DFT results

The (100) surface of RbNaSe (space group P4/nmm) (9.6 Å film) was studied in DFT (r2SCAN), where its VBM depth below vacuum equals 3.7 eV. BaSr3Sn2O8 (space group Cm) was studied in SevenNet-l3i5 (machine-learned potential), where its volume equals 16 Å3/atom.